First-principles data

Compound  Symmetry  Method  Remark  Relative total energy (P4mm phase taken as zero) [meV/atom]
strontium titanium oxide  R3m  SevenNet-l3i5+D3(BJ) (machine-learned potential)  -  -0.02
ilmenite-type magnesium metagermanate  R3̄  SCAN  doubtful: it includes the strain energy of another functional's geometry  -319.2